{"compound": "monoclinic Au9 Sn1 (100)", "space_group": "C2/m, no. 12", "system": "thickness t = 14.0 Å", "method": "DFT-PBEsol", "mean nearest-neighbour (NN) spacing [Å]": 2.781, "film thickness t from the outermost nuclear positions [Å]": 12.82, "minimum distance between any two atoms [Å]": 2.712}
{"compound": "triclinic Cl4 Sr1 (100)", "space_group": "P-1, no. 2", "system": "thickness t = 15.3 Å", "method": "DFT (r2SCAN)", "mean nearest-neighbour (NN) spacing [Å]": 2.502, "film thickness t from the outermost nuclear positions [Å]": 14.16, "minimum distance between any two atoms [Å]": 2.075}
{"compound": "Sn4Ge4Se5Te3", "space_group": "Pm", "system": "sheet, 2 layers", "method": "r²SCAN+rVV10", "mean nearest-neighbour (NN) spacing [Å]": 2.669, "z_max − z_min of the atomic positions [Å]": 20.91, "mean interlayer d-spacing [Å]": 11.78}
{"compound": "rhombohedral Au1 Rh2 Y4 (10-11)", "space_group": "R-3m, no. 166", "system": "thickness t = 8.2 Å", "method": "DFT (r2SCAN)", "mean nearest-neighbour (NN) spacing [Å]": 2.768, "film thickness t from the outermost nuclear positions [Å]": 6.678, "minimum distance between any two atoms [Å]": 2.517}
{"compound": "Ti3Ru", "space_group": "P4/mmm", "system": "(110) surface, 6.4 Å film", "method": "DFT (r2SCAN)", "mean nearest-neighbour (NN) spacing [Å]": 2.604, "film thickness t from the outermost nuclear positions [Å]": 4.233, "minimum distance between any two atoms [Å]": 2.558}
{"compound": "rhombohedral Au1 Co1 S2 (10-10)", "space_group": "R-3m, no. 166", "system": "thickness t = 3.8 Å", "method": "DFT (r2SCAN)", "mean nearest-neighbour (NN) spacing [Å]": 2.193, "film thickness t from the outermost nuclear positions [Å]": 4.268, "minimum distance between any two atoms [Å]": 2.069}
{"compound": "orthorhombic Al2 Ni1 (100)", "space_group": "Immm, no. 71", "system": "thickness t = 7.8 Å", "method": "DFT-PBEsol", "mean nearest-neighbour (NN) spacing [Å]": 2.486, "film thickness t from the outermost nuclear positions [Å]": 6.259, "minimum distance between any two atoms [Å]": 2.389}
{"compound": "trigonal Ag2 Mg6 Pt1 (10-11)", "space_group": "P-3m1, no. 164", "system": "thickness t = 14.7 Å", "method": "DFT (r2SCAN)", "mean nearest-neighbour (NN) spacing [Å]": 2.704, "film thickness t from the outermost nuclear positions [Å]": 14.75, "minimum distance between any two atoms [Å]": 2.577}
{"compound": "tetragonal Fe2 Na1 Sb2 (100)", "space_group": "I4/mmm, no. 139", "system": "thickness t = 6.9 Å", "method": "DFT-PBEsol", "mean nearest-neighbour (NN) spacing [Å]": 2.606, "film thickness t from the outermost nuclear positions [Å]": 5.778, "minimum distance between any two atoms [Å]": 2.346}
{"compound": "CrIr2Rh", "space_group": "I4/mmm", "system": "(100) surface, 3.8 Å film", "method": "DFT-PBEsol", "mean nearest-neighbour (NN) spacing [Å]": 2.443, "film thickness t from the outermost nuclear positions [Å]": 2.344, "minimum distance between any two atoms [Å]": 2.430}
{"compound": "TaGeSb", "system": "(100) film, about 7 Å thick (on the ordered crystal's own axes), with Zr for the outermost Ta", "method": "DFT-PBEsol", "mean nearest-neighbour (NN) spacing [Å]": 2.733, "z_max − z_min of the atomic positions [Å]": 5.613, "dNN between a substituted site and the rest of the film [Å]": 2.704}
{"compound": "cubic Co1 Rh1 Sn1 Ti1 (110)", "space_group": "F-43m, no. 216", "system": "thickness t = 6.5 Å", "method": "DFT-PBEsol", "remark": "not the ground state", "mean nearest-neighbour (NN) spacing [Å]": 2.528, "film thickness t from the outermost nuclear positions [Å]": 4.863, "minimum distance between any two atoms [Å]": 2.436}
{"compound": "K2NiF4-type Sr₂VO₄ (001)", "system": "thickness t = 12.6 Å", "method": "DFT (r2SCAN)", "mean nearest-neighbour (NN) spacing [Å]": 2.115, "film thickness t from the outermost nuclear positions [Å]": 10.31, "minimum distance between any two atoms [Å]": 1.901}
{"compound": "Ba2Se3", "space_group": "P-1", "system": "(010) surface, 9.8 Å film", "method": "hybrid DFT (HSE06)", "mean nearest-neighbour (NN) spacing [Å]": 2.833, "film thickness t from the outermost nuclear positions [Å]": 8.495, "minimum distance between any two atoms [Å]": 2.425}
{"compound": "trigonal Mo1 N2 Ta1 (10-10)", "space_group": "P-3m1, no. 164", "system": "thickness t = 12.4 Å", "method": "DFT-PBEsol", "mean nearest-neighbour (NN) spacing [Å]": 2.136, "film thickness t from the outermost nuclear positions [Å]": 11.19, "minimum distance between any two atoms [Å]": 2.081}
{"compound": "hexagonal Bi1 Co3 La3 (0001)", "space_group": "P6₃/m, no. 176", "system": "thickness t = 8.5 Å", "method": "DFT (r2SCAN)", "mean nearest-neighbour (NN) spacing [Å]": 2.362, "film thickness t from the outermost nuclear positions [Å]": 6.703, "minimum distance between any two atoms [Å]": 2.076}